hydroxylated monoclinic HfO2 (001) facet with 7.6 μ-OH groups per nm², Mo atom (bonded to 2 O and 2 Cl, and to O of the surface) of intact adsorbed MoO2Cl2, coverage 0.95 per nm² by r2SCAN ΔSCF on r2SCAN+rVV10 geometries (remark: not checked against measurements; less sure for a transition metal in a compound) -> molybdenum 3d5/2 binding-energy shift due to initial-state effects, relative to Mo bonded to 2 O and 2 Cl in an isolated MoO2Cl2 molecule 0.04 eV
p(2×2) asymmetric-dimer reconstruction of clean Ge(100), Mo atom (bonded to O and 4 Cl) of intact adsorbed MoOCl4, coverage 0.78 per nm² by r2SCAN ΔSCF on r2SCAN+rVV10 geometries (remark: not checked against measurements; at best metastable, as a reacted form is lower; less sure for a transition metal in a compound) -> initial-state Mo 3d5/2 core-level shift vs. Mo bonded to O and 4 Cl in gas-phase MoOCl4 -3.01 eV